Within SevenNet-l3i5 (machine-learned potential), NiY8 in P-62m, #189 is found to have a ΔEf of -0.1 eV atom⁻¹.